Simulation summary

Compound; Method; ΔH_rxn(298 K) [eV]
reaction 3 MoO2Cl2(g) → Mo(s) + 2 MoOCl3(g) + 2 O2(g); CCSD(T) with measured sublimation enthalpies; 9.53